Simulation summary

compound, symmetry, system, functional, remark, electron effective mass [mₑ]
RbCuMgS2, Cmme, -, DFT-PBEsol, doubtful, 0.39
HfZr3O8, P1, "+1.5% biaxial strain in the (001) plane, other dimensions held", DFT (r2SCAN), doubtful, 1.97
Au5LaS4, "P-1, No. 2", -, DFT (r2SCAN), -, 0.37
LuAgS2, "I4_1md, No. 109", under an applied pressure of 3 GPa, DFT-PBEsol, -, 0.25
AgSc4AlSe8, P-42m, +2.4% uniaxial strain along [100], DFT-PBEsol, -, 1.81
BaSr2MgSb2O, "I4mm, No. 107", -, v2-sregTM, -, 0.15
Ga2AlPS3, "Cm, No. 8", -, DFT-PBEsol, doubtful, 0.30
BiSb3SeTe5, -, "ultrathin sheet, uniaxial strain of +2% in the sheet plane, transverse to the shortest primitive vector", DFT-PBEsol, -, 0.10
mercuric cyanamide, "P2_1/c, No. 14", -, rev-vdW-DF2, -, 1.07
SrMoTeO6, P312, -, hybrid DFT (HSE06), -, 1.91
Mo2S2SeTe, "P3m1, No. 156", "ε_biax = -3% in the (0001) plane, all other strains zero", DFT (LDA), -, 0.49
LaLiCdAs2, P3m1, -0.75% biaxial strain in the (0001) plane, WC, -, 0.40
C8H6N2O2Se4, "P-1, No. 2", -, r2SCAN+D4, doubtful, 0.70
Ge2H12Al2N2, P21/c, -, DFT (LDA), -, 0.82
YInOS2, "P4/nmm, No. 129", -, OFR2, -, 0.98
ilmenite-type ZnSnO3, R-3, -2% uniaxial strain along [0001], hybrid DFT (HSE06), -, 0.24
Au2ZnO4, "I4_1/a, No. 88", -, rev-vdW-DF2, -, 1.36
NaCuBrI, P3m1, -, DFT-PBEsol, -, 0.21
Ta3NbO10, "Cm, No. 8", under an applied pressure of 8 GPa, DFT (r2SCAN), doubtful: the cell's symmetry or starting geometry may have kept it from a lower structure, 1.26
aluminium nitride, "F-43m, No. 216", under an applied pressure of 9 GPa, DFT (LDA), -, 0.36
α-stannous selenide, "Pnma, No. 62", applied [010]–[001] shear of +2.25%, rev-vdW-DF2, -, 0.16
Li3Cu3P2S8, "P1, No. 1", -, DFT-PBEsol, doubtful: two programs disagree under PBEsol, 1.17
Zr2PtS6, "P-3m1, No. 164", -, r2SCAN+D3(BJ), -, 0.63
r-boron nitride, -, under an applied pressure of 4.5 GPa, r2SCAN+rVV10, -, 0.45